Calculated properties

Calculations on LiZrRuBi intermetallic (F-43m) with PET-OMAD-S (machine-learned potential) yield a polycrystalline shear modulus in the Voigt-Reuss-Hill approximation of 51.43 GPa, a VRH Young's modulus of 135.2 GPa, a C11 of 170.9 GPa, a C12 of 96.70 GPa, a C44 of 64.04 GPa and a ν (Hill average) of 0.314. With DFT (PBEsol), we obtain for lithium silver chloride (Li3AgCl4) (I-42m) a polycrystalline shear modulus in the Voigt-Reuss-Hill approximation of 6.58 GPa, a VRH Young's modulus of 18.28 GPa, a C11 of 32.66 GPa, a C12 of 25.37 GPa and a C13 of 24.83 GPa. Calculations on cadmium zinc mercury selenide (Cd4ZnHgSe6) (Cm) with Stillinger-Weber (force field) yield a polycrystalline shear modulus in the Voigt-Reuss-Hill approximation of 28.91 GPa, a VRH Young's modulus of 73.94 GPa, a Γ-point frequency of the computational cell's topmost phonon branch of 299.8 cm⁻¹, a ΔH_mix relative to Cd2HgSe3 (P3m1) and Cd2ZnSe3 (P3m1) of 0.005 meV per atom, a ν (Hill average) of 0.279 and a polycrystalline longitudinal sound velocity of 3.922 km s⁻¹. With MACE-MPA-0 (machine-learned potential), we obtain for rubidium magnesium copper selenide (RbMgCuSe2) (Cmme) a polycrystalline shear modulus in the Voigt-Reuss-Hill approximation of 6.81 GPa, a VRH Young's modulus of 17.98 GPa, a ν (Hill average) of 0.319, a polycrystalline longitudinal sound velocity of 2.583 km s⁻¹, a polycrystalline transverse sound velocity of 1.332 km s⁻¹ and a Debye temperature derived from elastic moduli of 145.1 K. Calculations on TbSCl (P4/nmm) with SevenNet-0 (machine-learned potential) yield a polycrystalline shear modulus in the Voigt-Reuss-Hill approximation of 30.62 GPa, a VRH Young's modulus of 81.27 GPa, a C11 of 104.2 GPa, a C12 of 53.73 GPa, a C13 of 60.23 GPa and a C33 of 168.1 GPa. With PET-MAD-S 1.6 (machine-learned potential), we obtain for Ta2HfAsP2 (Amm2) a polycrystalline shear modulus in the Voigt-Reuss-Hill approximation of 106.2 GPa, a VRH Young's modulus of 259.7 GPa, a ν (Hill average) of 0.223, a polycrystalline longitudinal sound velocity of 5.183 km s⁻¹, a polycrystalline transverse sound velocity of 3.096 km s⁻¹ and a Debye temperature derived from elastic moduli of 397.4 K. With optB88-vdW, we obtain for RbClF6 (R-3m) a polycrystalline shear modulus in the Voigt-Reuss-Hill approximation of 16.97 GPa, a VRH Young's modulus of 44.17 GPa, a C11 of 70.08 GPa, a C12 of 26.86 GPa and a C13 of 16.94 GPa. Calculations on cobalt aluminum germanide (Co2Al2Ge) (P-3m1) with SevenNet-0 (machine-learned potential) yield a polycrystalline shear modulus in the Voigt-Reuss-Hill approximation of 48.89 GPa, a VRH Young's modulus of 130.4 GPa, a C11 of 194.5 GPa, a C12 of 110.0 GPa, a C13 of 85.04 GPa and a C33 of 223.8 GPa. Calculations on scandium gallium nitride (Sc2GaN3) (P2_1/m) with DFT (PBEsol) yield a polycrystalline shear modulus in the Voigt-Reuss-Hill approximation of 117.7 GPa, a VRH Young's modulus of 298.1 GPa, a ν (Hill average) of 0.266, a polycrystalline longitudinal sound velocity of 8.394 km s⁻¹ and a polycrystalline transverse sound velocity of 4.738 km s⁻¹. With PET-OMat-S (machine-learned potential), we obtain for nickel tin antimonide (Ni6SnSb) (P-6m2) a polycrystalline shear modulus in the Voigt-Reuss-Hill approximation of 58.85 GPa, a VRH Young's modulus of 158.1 GPa, a Γ-point frequency of the computational cell's topmost phonon branch of 259.2 cm⁻¹, a ΔH_mix relative to Ni3Sn (P63/mmc) and Ni3Sb (P63/mmc) of -4.35 meV per atom, a ν (Hill average) of 0.343 and a polycrystalline longitudinal sound velocity of 5.082 km s⁻¹. Calculations on La3P2Se (Immm) with MACE-MPA-0 (machine-learned potential) yield a polycrystalline shear modulus in the Voigt-Reuss-Hill approximation of 42.41 GPa, a VRH Young's modulus of 106.3 GPa, a ν (Hill average) of 0.254, a polycrystalline longitudinal sound velocity of 4.825 km s⁻¹, a polycrystalline transverse sound velocity of 2.773 km s⁻¹ and a Debye temperature derived from elastic moduli of 302.0 K. Calculations on Zn3TeN4 (I-42m) with PET-OMat-S (machine-learned potential) yield a polycrystalline shear modulus in the Voigt-Reuss-Hill approximation of 68.66 GPa, a VRH Young's modulus of 175.0 GPa, a C11 of 181.8 GPa, a C12 of 101.5 GPa, a C13 of 102.8 GPa and a C33 of 186.3 GPa. With MACE-MPA-0 (machine-learned potential), we obtain for thallium indium ruthenium hydride (TlInRuH6) (P312) a polycrystalline shear modulus in the Voigt-Reuss-Hill approximation of 18.10 GPa, a VRH Young's modulus of 48.07 GPa, a C11 of 107.4 GPa, a C12 of 61.46 GPa, a C13 of 19.36 GPa and a C33 of 52.40 GPa. Calculations on barium silver sulfide (BaAg2S2) (I4_1/amd) with DFT (PBEsol) yield a polycrystalline shear modulus in the Voigt-Reuss-Hill approximation of 13.64 GPa, a VRH Young's modulus of 36.69 GPa, a C11 of 66.48 GPa, a C12 of 10.93 GPa and a C13 of 27.18 GPa. With PET-OMAD-S+D3(BJ) (machine-learned potential), we obtain for Ga5Al2NAs6 (R3m) a polycrystalline shear modulus in the Voigt-Reuss-Hill approximation of 33.32 GPa, a VRH Young's modulus of 87.37 GPa, a C11 of 121.1 GPa, a C12 of 61.25 GPa, a C13 of 42.66 GPa and a C33 of 159.1 GPa. With MACE-MPA-0 (machine-learned potential), we obtain for VTa5Pt2 intermetallic (P-4m2) a polycrystalline shear modulus in the Voigt-Reuss-Hill approximation of 107.5 GPa, a VRH Young's modulus of 285.8 GPa, a C11 of 458.9 GPa, a C12 of 182.4 GPa, a C13 of 191.0 GPa and a C33 of 471.9 GPa. Calculations on SrAgAuAl3 intermetallic (P6_3/mmc) with PET-OMAD-S (machine-learned potential) yield a polycrystalline shear modulus in the Voigt-Reuss-Hill approximation of 43.66 GPa, a VRH Young's modulus of 110.5 GPa, a Γ-point frequency of the computational cell's topmost phonon branch of 361.2 cm⁻¹, a ΔH_mix relative to SrAg2Al3 (P6/mmm) and SrAu2Al3 (P6/mmm) of -0.674 meV per atom, a ν (Hill average) of 0.265 and a polycrystalline longitudinal sound velocity of 4.514 km s⁻¹. With PET-OMat-S+D3(BJ) (machine-learned potential), we obtain for Co2SbAsS2 (P2_1) a polycrystalline shear modulus in the Voigt-Reuss-Hill approximation of 95.35 GPa, a VRH Young's modulus of 232.8 GPa, a Γ-point frequency of the computational cell's topmost phonon branch of 389.0 cm⁻¹, a ΔH_mix relative to CoAsS (Pca21) and CoSbS (Pca21) of 20.29 meV per atom, a ν (Hill average) of 0.221 and a polycrystalline longitudinal sound velocity of 6.181 km s⁻¹. With SevenNet-l3i5 (machine-learned potential), we obtain for WMoRu intermetallic (P4/nmm) a polycrystalline shear modulus in the Voigt-Reuss-Hill approximation of 72.37 GPa, a VRH Young's modulus of 199.3 GPa, a C11 of 318.6 GPa, a C12 of 259.7 GPa, a C13 of 239.2 GPa and a C33 of 314.9 GPa. Calculations on Hf3Ru2Fe intermetallic (P4/mmm) with MACE-MPA-0 (machine-learned potential) yield a polycrystalline shear modulus in the Voigt-Reuss-Hill approximation of 86.18 GPa, a VRH Young's modulus of 223.7 GPa, a C11 of 341.2 GPa, a C12 of 104.8 GPa, a C13 of 109.1 GPa and a C33 of 331.3 GPa. Calculations on ScPt2Zn3 (P6/mmm) with PET-MAD-S 1.6 (machine-learned potential) yield a polycrystalline shear modulus in the Voigt-Reuss-Hill approximation of 49.74 GPa, a VRH Young's modulus of 132.6 GPa, a C11 of 174.1 GPa, a C12 of 95.91 GPa, a C13 of 100.8 GPa and a C33 of 277.2 GPa. Calculations on iron scandium fluoride (FeScF6) (R-3) with DFT (PBEsol) yield a polycrystalline shear modulus in the Voigt-Reuss-Hill approximation of 25.07 GPa, a VRH Young's modulus of 45.75 GPa, a C11 of 45.64 GPa, a C12 of -26.02 GPa, a C13 of 9.28 GPa and a C33 of 68.96 GPa. With MACE-MPA-0 (machine-learned potential), we obtain for Mo2RhNi intermetallic (Pmmm) a polycrystalline shear modulus in the Voigt-Reuss-Hill approximation of 107.2 GPa, a VRH Young's modulus of 282.2 GPa, a ν (Hill average) of 0.316, a polycrystalline longitudinal sound velocity of 6.166 km s⁻¹, a polycrystalline transverse sound velocity of 3.198 km s⁻¹ and a Debye temperature derived from elastic moduli of 442.2 K. With SevenNet-0 (machine-learned potential), we obtain for Au3Pd2 (Immm) a polycrystalline shear modulus in the Voigt-Reuss-Hill approximation of 25.72 GPa, a VRH Young's modulus of 72.84 GPa, a ν (Hill average) of 0.416, a polycrystalline longitudinal sound velocity of 3.380 km s⁻¹, a polycrystalline transverse sound velocity of 1.282 km s⁻¹ and a Debye temperature derived from elastic moduli of 168.2 K. With PET-OMAD-S (machine-learned potential), we obtain for TaVNbRu intermetallic (Imma) a polycrystalline shear modulus in the Voigt-Reuss-Hill approximation of 79.72 GPa, a VRH Young's modulus of 212.0 GPa, a Γ-point frequency of the computational cell's topmost phonon branch of 271.4 cm⁻¹, a ΔH_mix relative to Ta2NbRu (P4/mmm) and V2NbRu (P4/mmm) of 45.14 meV per atom, a ν (Hill average) of 0.330 and a polycrystalline longitudinal sound velocity of 5.210 km s⁻¹. With PET-OMAD-S (machine-learned potential), we obtain for galena (PbS) a polycrystalline shear modulus in the Voigt-Reuss-Hill approximation of 25.23 GPa, a VRH Young's modulus of 65.36 GPa, a C11 of 136.2 GPa, a C12 of 11.69 GPa, a C44 of 12.34 GPa and a Γ-point frequency of the computational cell's topmost phonon branch of 105.6 cm⁻¹. Experiment gives PbS (Fm-3m) a shear modulus of 33 GPa (cubic, polycrystal, 293 K, isotropic average from single-crystal data), a Young's modulus of 71.5 GPa (galena), a C11 of 127 GPa (galena, single crystal, 298 K), a C12 of 29.8 GPa (300 K) and a C44 of 24.8 GPa (cubic). With PET-OMat-S (machine-learned potential), we obtain for barium antimonide (Ba3Sb2) (P-3m1) a polycrystalline shear modulus in the Voigt-Reuss-Hill approximation of 11.03 GPa, a VRH Young's modulus of 28.76 GPa, a C11 of 42.21 GPa, a C12 of 21.42 GPa, a C13 of 17.62 GPa and a C33 of 28.23 GPa. Calculations on SrC2N2Se2 (C2/c) with DFT (PBEsol) yield a polycrystalline shear modulus in the Voigt-Reuss-Hill approximation of 13.38 GPa, a VRH Young's modulus of 34.15 GPa, a ν (Hill average) of 0.276, a polycrystalline longitudinal sound velocity of 3.508 km s⁻¹ and a polycrystalline transverse sound velocity of 1.951 km s⁻¹. With DFT (PBEsol), we obtain for indium gallium aluminum antimonide (In2Ga3AlSb6) (Pmm2) a polycrystalline shear modulus in the Voigt-Reuss-Hill approximation of 25.82 GPa, a VRH Young's modulus of 65.66 GPa, a ν (Hill average) of 0.272, an empirically estimated Vickers hardness of 3.898 GPa, a polycrystalline longitudinal sound velocity of 3.904 km s⁻¹ and a polycrystalline transverse sound velocity of 2.185 km s⁻¹. Calculations on BeHgGeTe4 (I-4) with DFT (PBEsol) yield a polycrystalline shear modulus in the Voigt-Reuss-Hill approximation of 19.21 GPa, a VRH Young's modulus of 48.72 GPa, a C11 of 49.16 GPa, a C12 of 22.79 GPa, a C13 of 29.37 GPa and a C33 of 56.61 GPa. With PET-OMat-S (machine-learned potential), we obtain for ScZrRuCo (F-43m) a polycrystalline shear modulus in the Voigt-Reuss-Hill approximation of 60.98 GPa, a VRH Young's modulus of 160.3 GPa, a C11 of 234.7 GPa, a C12 of 98.65 GPa, a C44 of 56.70 GPa and a ν (Hill average) of 0.314. Calculations on lithium titanium fluoride (Li2TiF6) (P-31m) with DFT (PBEsol) yield a polycrystalline shear modulus in the Voigt-Reuss-Hill approximation of 40.91 GPa, a VRH Young's modulus of 101.1 GPa, a C11 of 107.4 GPa, a C12 of 31.52 GPa and a C13 of 42.45 GPa.